| Formula | Case | Functional | Net spin population on the first reactant's atoms |
|---|---|---|---|
| reactant complex of the gas-phase oxidative addition WCp2 + SiH2Cl2 → W(SiH2Cl)Cp2Cl | in the S = 1 spin state | ωB97X-D3(BJ) | 1.78 |
| pre-reaction complex of the gas-phase abstraction Zr(N(CH<sub>3</sub>)<sub>2</sub>)4 + H → Zr(CH<sub>3</sub>NCH<sub>2</sub>)(N(CH<sub>3</sub>)<sub>2</sub>)3 + H<sub>2</sub> | spin multiplicity 2 | ωB97X-D3(BJ) | 0.76 |